compound	symmetry	experimental value	theory	shear modulus [GPa]	Young's modulus [GPa]
Li2TeS3	P2_1/c	-	r²SCAN	19	46
TeSe	P3_121	-	r2SCAN+rVV10	13	34
Ti5FeSb2	I4/mcm	-	r²SCAN	60	155
Mo2Ni3Ge	P6_3/mmc	-	GGA-PBEsol	126	326
PaPt2Al	P63/mmc	-	r²SCAN	60	162
Al2SiSe	I-42d	-	r²SCAN	36	91
GeSi2O6	C2	-	r²SCAN	38	88
CaAl2Si2-type BaMg2As2	P-3m1	-	r²SCAN	37	88
AuSc3O6	P-1	-	r²SCAN	80	210
Hf3TiN4	Cmmm	-	r²SCAN	171	426
InBi	F-43m	-	r2SCAN+rVV10	17	44
Na2P2S6	P2_1/m	-	r²SCAN	5	14
NbNi	R-3m	NbNi (amorphous): Young's modulus 132 GPa (298 K)	r²SCAN	96	249
IrVI6	P-31m	-	r2SCAN+D4	7	18
Zr4InC3	P63/mmc	-	r²SCAN	115	278
V2Mo2C3	C2/m	-	r²SCAN	166	409